Simulation summary

Ni2Sc2Se3 (Imm2, No. 44) by DFT-r2SCAN → volume 19.8 Å³ per atom
LiHf2N3 (Cmcm, No. 63) by DFT-r2SCAN → density-of-states mass of the electrons 0.401 mₑ, electron mass in the lightest direction 0.197 mₑ, electron mass in the heaviest direction 1.571 mₑ, electrons' distance to the next band at their edge 1.57 eV, density-of-states mass of the holes 1.12 mₑ, hole mass in the lightest direction 0.21 mₑ
dibarium nitride (R-3m, No. 166) by PBEsol with the coupling to phonons → Sommerfeld coefficient γ 9.90 mJ/(mol K²)
C15 CaPd2 by PBEsol with the coupling to phonons → Sommerfeld coefficient γ 6.08 mJ/(mol K²)
Li2HgCl4 (I-42m, No. 121) by DFT (LDA) → volume 22.0 Å³ per atom
Cs2Ag2TiS4 (P42/mcm, No. 132) by the static χ⁽²⁾, static, by perturbation theory → largest static d for like polarisations 0.00 pm/V, powder-averaged static d 0.00 pm/V
ScAgH (P4/nmm) by DFT-r2SCAN → energy of formation -0.50 eV per atom
ScMo6S8 (R-3) by r2SCAN+rVV10 → volume 17.5 Å³ per atom
ordered SrHf0.5Zr0.5O3 (P21/c, No. 14) by DFT-r2SCAN → net moment 0.00 μB per atom
RaAcPt2 (I41/amd, No. 141) by DFT-r2SCAN → density 10.90 g/cm³, energy above competing phases 71 meV/atom, cohesive energy 5.03 eV/atom, states at Fermi level 0.43 per eV per atom
CsCdSb (P63/mmc, No. 194) by DFT-r2SCAN → theoretical band gap 0.41 eV
celsian (barium aluminum silicate) by DFT-HSE06 → static permittivity 7.4 [experimental value: static permittivity = 6.5 (celsian, ceramic)]